HSE06 gives InAlPAs (Pmm2) (uniaxial strain ∥ [001]: +1.5%) a unit-cell parameter a of 4.061 Å, a cell length b of 4.073 Å, a c-axis lattice parameter of 11.76 Å, a theoretical density of 4.229 g/cm^3, a nearest-neighbor distance averaged over all atoms of 2.486 Å and a shortest As–neighbor distance in the first coordination shell of 2.467 Å.
r2SCAN+rVV10 predicts that NaSnBr3 (Cmc21) (+1.5% biaxial strain in the (010) plane) has a unit-cell parameter a of 4.322 Å, a cell length b of 20.15 Å, a c-axis lattice parameter of 7.366 Å, a theoretical density of 3.948 g/cm^3, a nearest-neighbor distance averaged over all atoms of 2.864 Å and a shortest Sn–neighbor distance in the first coordination shell of 2.717 Å.